DFT results

Crystal	Space group	System	Method	Remark	Result
monoclinic ZrO2	P21/c	N on O's site next to Y on Zr's site, charge +3, at a 3-fold site of O, C1 symmetry, local vibrational mode: the 2nd highest of 2, an asymmetric O-N-O stretch	PBEsol at r2SCAN's lattice	its lab check passed, but had no case like this	ω_harm 943 cm-1
V_Ge near the HfO₂/Ge(001) interface	-	7.5 Å into the Ge from interface 1, the upper (001) face of Ge against HfO2, at a site bonded to 4 Ge, Fermi level at the VBM of Ge, against Ge	HISS	one site in one model; not checked against measurements	E_form(q = -3) 5.41 eV
(Ge, Ce):Hf₀.₅Zr₀.₅O₂, antipolar orthorhombic Pbca, Ge/(all cations) = 3.12%, Ce/(all cations) = 3.12%	-	stress-free, one quasi-random Hf15Zr15GeCeO64 cell	HSE06 on r2SCAN+rVV10 geometries	not checked against measurements	relative energy with respect to the ferroelectric Pca2_1 phase 9.4 meV per formula unit
AlSb (F-43m) with Si on 1.56% of the Sb sites (2.7×10²⁰ cm⁻³)	-	periodic array of neutral dopants, at the undoped r2SCAN+rVV10 lattice, no spin-orbit coupling	LAK on r2SCAN geometries	not checked against measurements	zone-folding-corrected Fermi velocity ratio v_F(doped)/v_F(undoped band) 0.99; band-unfolding weight on the Fermi surface 98 %; Si band character at E_F 1.4 %; replaced-atom character of the undoped band at the Fermi surface 1.3 %
a-InGaO (In:Ga = 1:1)	-	Ga atom (bonded to 4 O; 3.87 Å from the defect) at interstitial H (charge -1; as H on metal; nearest metals Ga at 1.8 Å, In at 1.9 Å, In at 3.0 Å, In at 3.6 Å and In at 3.7 Å)	DFT-r2SCAN	such values missed their lab check; a learned potential made the glass; usually not the lowest form at this charge; includes a lasting rearrangement of the glass	⁷¹Ga NMR quadrupolar coupling parameter C_Q 25.7 MHz; EFG asymmetry parameter η 0.68
gas-phase protolysis SiH3N(CH3)2 + (CH3)2NNH2 → SiH2(N(CH3)2)(NHN(CH3)2) + H2	-	-	PBE0-D3(BJ)//ωB97X-D3(BJ)	-	298 K reaction enthalpy -57.9 kJ mol⁻¹
α-Al2O3	R-3c	S on O's site, with the pure elements as reservoirs	DFT-HSE06	an unsure finite-size correction; not checked against measurements	formation energy at the VBM for charge state +5 -2.55 eV
the reaction Zr(CH3C(CH2)CH3)CpCl2* → ZrCpCl2* + CH3C(CH2)CH3* on Al-terminated D023-ZrAl3(110)	-	-	harmonic transition-state theory on rev-vdW-DF2	this method missed its lab check on barriers; a bond is so stretched that an adsorbate may be little more than its pieces	log10 of the forward rate coefficient in s⁻¹ at 200 °C 10.0; log10 of the forward rate coefficient in s⁻¹ at 300 °C 10.5; log10 of the forward rate coefficient in s⁻¹ at 400 °C 10.9
the reaction SiH2Cl2* → SiHCl2* + H* on Ru/Si-terminated CsCl-type RuSi(110) precovered with 7.2 Cl per nm²	-	0.97 nm² cell	harmonic transition-state theory on optB88-vdW//rev-vdW-DF2	the same calculation in rev-vdW-DF2 missed its lab check on clean surfaces' barriers; the layer rearranges into a higher form than its reference, and a lower one may exist; an adsorbed state may be short-lived; the surface itself rearranges	log10 of the backward rate constant in site⁻¹ s⁻¹ at 300 °C and unit coverages 11.4
shorted MIM structure with TaN(001) plates and a (001)-oriented Pca2_1 Hf₀.₅Zr₀.₅O₂ insulator	-	8 cation planes thick, ordered alloy, rock-salt TaN strained to fit the film, abrupt single-domain model, polarization counted from cubic fluorite	r2SCAN+rVV10	this method missed its lab check; the electrode is strained by up to 6.9%; includes any change in the interface's bonding	n-type SBH difference between polarization states (away from minus toward the electrode) 0.52 eV; eff. screening length 0.047 Å
a-GaZnO (Ga:Zn = 1:1)	-	O atom (bonded to 1 Ga and 2 Zn; 1.77 Å from the defect) at interstitial H (charge +1; as a hydroxyl; nearest metals Zn at 2.3 Å, Zn at 2.3 Å, Ga at 2.4 Å, Zn at 2.5 Å and Ga at 3.0 Å)	DFT-r2SCAN	not checked against measurements; a learned potential made the glass; without the cell's charged background, about 0.2 eV higher per unit of positive charge; with the core hole its sign may differ	initial-state contribution to the O 1s binding energy shift from the average over O atoms in the defect-free film 0.37 eV; initial-state chemical shift of the O 1s XPS binding energy from the same atom's defect-free value 0.84 eV
cubic Y₂O₃	Ia3̄, cubic	iron substituting for yttrium, charge +1, spin 2, on the Y site with 6 O at a mean 2.28 Å, about Ci symmetry, nucleus: O with 1 Fe at 1.94 Å and 3 Y at 2.37 to 2.43 Å, 1.94 Å from the atom with the most spin, mean of 2 alike	r2SCAN on HSE06 geometries	-	¹⁷O quadrupole coupling constant -5.10 MHz; net spin within the atom's Voronoi cell 0.042 electrons